{"formula": "a free-standing (001) film of 2 cation layers cut from tetragonal (P42/nmc) HfO2", "case": "indexed on a 3.6 × 3.6 × 5.2 Å cell, in-plane lattice relaxed, with areas as cut, bare, held to its symmetry", "xc": "r2SCAN+rVV10", "remark": "not checked against measurements; keeps its phase only while its symmetry is held", "cation-plane spacing d(1–2), numbered from the outermost plane, mean of top and bottom [angstrom]": 2.389}
{"formula": "a free-standing (001) film of 2 cation layers cut from polar orthorhombic (Pca21) ZrO2", "case": "polar axis c, bare, faces named by its polarization as cut", "xc": "r2SCAN+rVV10", "remark": "not checked against measurements; the film left that phase as it relaxed, and what it became depends on the search", "cation sublattice layer spacing L1–L2 (L1 at the positive face of the polarization P) [angstrom]": 2.761}